Simulation summary

crystal  symmetry  case  experimental value  theory  remark  result
rock-salt ZrN  Fm-3m  (110) surface, 6.5 Å film  ZrN (Fm-3m): work function 3.9 eV  DFT-PBEsol  -  work function 3.04 eV
Hf₄TaC₅  #87  Cl_C (next to 4 Hf and 2 Ta), doped with 5% chlorine  -  DFT-PBE  -  density of states within about 0.4 eV of the Fermi level 0.188 states/eV per atom
rock-salt BaS  Fm-3m  (110) surface, 6.7 Å film  bulk BaS (NaCl type, Fm-3m): smallest direct gap 3.94 eV (single crystal, 2 K, direct gap at X point)  DFT-PBEsol  -  theoretical smallest direct gap 1.179 eV
bcc In  -  Cd_In, site fraction 1/32  -  DFT-PBEsol  doubtful  density of states within about 0.4 eV of the Fermi level 0.504 states/eV per atom
HfWN  P31m  O substituting for N (site 2 of 2), 1 in 9  -  WC  doubtful: it includes the strain energy of another functional's geometry  substitution energy 0.18 eV
Ni₂CuAl₃(010) surface  #65  6.1 Å thick  -  EAM (force field)  -  surface energy 1.28 J/m2
MnSbS₂Br(010) surface  #12  7.6 Å thick  -  DFT-PBE  -  ionization energy 5.15 eV
4H-Ge(0001) surface  #194  H-passivated thin film, t = 13.3 Å  -  rev-vdW-DF2  doubtful: it includes the strain energy of another functional's geometry  surface energy relative to the bulk and H2 molecules 0.466 J/m²
ordered In₁.₅Ga₀.₅O₃  #146  Inᵢ[0], supercell size: 40 atoms  -  DFT-PBE  -  largest shift of a host atom 0.685 Å
CoNiSi₄(101) surface  #123  9.3 Å thick  -  DFT (LDA)  -  work function 5.16 eV
ordered Hg₀.₅Zn₀.₅S  #156  Ga_Zn, site fraction 1/9  -  DFT (r2SCAN)  -  theoretical widest gap near the Fermi level 0.664 eV; theoretical gap between filled and empty levels 0.000 eV
FeTi2S4  C2/m  -  -  DFT (LDA)  -  shortest distance between two atoms 2.230 Å